C6H12N2O8S3Zn (No. 4) by r2SCAN+rVV10 => hole eff. mass (3° from a) 2.5 m_e, effective hole mass along a direction tilted 3° from the normal to the a–b plane 8.3 m_e, hole eff. mass (b direction) 25 m_e
SrCaCuAu intermetallic (No. 38) by r2SCAN => mean atoms-in-molecules (AIM) basin volume for Sr 21.1 Å3, mean atoms-in-molecules (AIM) basin volume for Ca 16.8 Å3, mean atoms-in-molecules (AIM) basin volume for Cu 30.6 Å3, mean atoms-in-molecules (AIM) basin volume for Au 38.2 Å3